First-principles data

- uncovered (110) face of molybdenum, surface Mo atom (bonded to 10 Mo, and to O, Cl and Mo of the adsorbate; 0.2 Å above the adsorbate-free surface's top heavy atom) beside reacted MoO2Cl2 (split into ClMo (on Mo), 2 × O (on Mo) and Cl (on Mo)), surface coverage 0.89 nm⁻²: r2SCAN on r2SCAN+rVV10 geometries (remark: other products may be lower) net Bader charge of the molybdenum atom in the ground state 0.48 e, atoms-in-molecules (AIM) charge on Mo with the core vacancy present and its charge counted 0.03 e